{"compound": "WS3", "space_group": "P4/ncc, #130", "system": "atomically thin sheet, 2 layers", "method": "PBE", "electron affinity (EA) [eV]": 4.76}
{"compound": "HfC", "space_group": "P6_3mc, #186", "system": "N-on-C substitution (4-fold site), 1 in 16", "method": "PBEsol", "remark": "doubtful: the moment doesn't fit the electron count, so bands are partly filled on this k-mesh", "net μ_spin per cell [μB]": 0.664, "largest single-site spin moment (m_max) [μB]": 0.033}
{"compound": "MnCoNi2", "space_group": "Pmmm, #47", "method": "PBE", "largest single-site spin moment (m_max) [μB]": 3.190}
{"compound": "wolframite NiWO4", "system": "(001) slab, 4.9 Å film", "method": "PBEsol", "calculated band gap Eg [eV]": 0.46, "expt.": "bulk NiWO4 (wolframite, P2/c): band gap 2.97 eV"}
{"compound": "ZnSnO3", "space_group": "C2/m, #12", "system": "(100) slab, 6.3 Å film", "method": "PBE+D3", "VBM depth below vacuum [eV]": 6.16}
{"compound": "Co3NiSi8", "space_group": "I4/mmm, #139", "method": "r2SCAN", "density of states within about 0.4 eV of the Fermi energy [states/eV per atom]": 0.246}
{"compound": "In3AlAs4", "space_group": "Pm, #6", "method": "PBEsol", "heat of formation [eV per atom]": -0.24}
{"compound": "AuInTe2", "space_group": "R3m, #160", "system": "(11-20) slab, 6.8 Å film", "method": "PET-OMat-S (machine-learned potential)", "surface formation energy [J/m²]": 0.18}
{"compound": "ZrTi2O", "space_group": "Cmmm, #65", "method": "WC", "density of states within about 0.4 eV of the Fermi energy [states/eV per atom]": 0.765}
{"compound": "Li6SbAs", "space_group": "R-3m, #166", "system": "neutral As vacancy defect, 32-atom cell", "method": "PBEsol", "remark": "doubtful: the moment doesn't fit the electron count, so bands are partly filled on this k-mesh", "net μ_spin per cell [μB]": 0.836, "largest single-site spin moment (m_max) [μB]": 0.012}
{"compound": "Zr3TiGe4Si4", "space_group": "C222", "method": "PBEsol", "heat of formation [eV per atom]": -0.62}
{"compound": "ZrCuSiAs", "space_group": "P4/nmm, #129", "system": "(100) slab, 5.5 Å film", "method": "PBE", "surface formation energy [J/m²]": 1.67}
{"compound": "NiCu4", "space_group": "C2/m, #12", "method": "EAM (force field)", "frequency of the lowest Γ-point optical mode (negative values denote imaginary frequencies) [1/cm]": 125.8}
{"compound": "PbSi2Ge3", "space_group": "P3m1, #156", "method": "PBE", "density of states within about 0.2 eV of the Fermi energy [states/eV per atom]": 0.140}
{"compound": "LiFeP", "space_group": "P4/nmm, #129", "system": "(100) slab, 3.6 Å film", "method": "PBE", "remark": "doubtful: it includes the strain energy of another functional's geometry", "surface formation energy [J/m²]": 1.58}
{"compound": "PbSnO2", "space_group": "P21/m", "system": "sheet, 2 layers", "method": "rev-vdW-DF2", "average distance from each atom to its closest neighbor [Å]": 2.218, "z_max − z_min of the atomic positions [Å]": 7.516, "average layer spacing d_avg [Å]": 5.072}
{"compound": "AlGe2TaO8", "space_group": "I-4m2, #119", "method": "LDA", "ε∞ (isotropic average)": 4.512, "polarization-averaged long-wavelength refractive index": 2.124, "birefringence (ne − no)": 0.173}
{"compound": "SnGeSiN4", "space_group": "Cc, #9", "method": "PBEsol", "calculated width of the largest electronic gap close to EF [eV]": 1.554, "calculated highest occupied to lowest unoccupied eigenvalue gap [eV]": 1.554}
{"compound": "Heusler Ni2MnSn", "space_group": "Fm-3m, #225", "system": "(110) slab, 8.4 Å film", "method": "PBE", "work function Φ [eV]": 4.16}
{"compound": "NbWSe4", "space_group": "P-6m2", "system": "As substituting for Se (next to 3 W), 1 in 16", "method": "r2SCAN+D3(BJ)", "unit-cell parameter a [Å]": 3.388, "lattice parameter c [Å]": 12.79, "average distance from the dopant site to its 3 nearest neighbors [Å]": 2.531, "relative variation of the volume per atom [%]": -0.310}
{"compound": "CdZnTe2", "space_group": "P3m1, #156", "system": "(11-20) slab, 6.6 Å film", "method": "PBEsol", "VBM depth below vacuum [eV]": 5.47}
{"compound": "Sc2InN3", "space_group": "Immm", "system": "(010) surface, 4.6 Å film", "method": "PBE", "surface formation energy [J/m²]": 0.91}
{"compound": "Nb3Co8Al", "space_group": "C2/m", "method": "PBE", "mean Nb–neighbor distance (12 nearest neighbors) [Å]": 2.614}
{"compound": "BaSrMgTeO6", "space_group": "F-43m", "system": "N substituting for O, 8.33% N", "method": "PBEsol", "remark": "doubtful", "largest single-site spin moment (m_max) [μB]": 0.510}